Compound, Space group, Method, Remark, Heat of formation [eV/atom]
AuTl2, I4/mcm, DFT (PBE), doubtful: it includes the strain energy of another functional's geometry, 0.0